Computed values

We ran HSE06 on r2SCAN geometries on an H atom (of a hydroxyl; nearest O at 0.990 and 1.84 Å; its O has Zn at 2.02 Å (which has 4 O), In at 2.19 Å (6 O), In at 2.35 Å (6 O)) at interstitial H (charge +1; as a hydroxyl; nearest metals Zn at 2.3 Å, In at 2.6 Å, In at 2.6 Å, In at 2.6 Å and In at 3.0 Å) in In-Ga-Zn oxide (amorphous, 3:1:1 metal atomic ratio) (remark: such values missed their lab check, which had only other elements; a learned potential made the glass; the structure isn't a minimum in HSE06; includes a lasting rearrangement of the glass) and found that its ²H quadrupole coupling constant C_Q is 0.224 MHz and its ηQ is 0.08.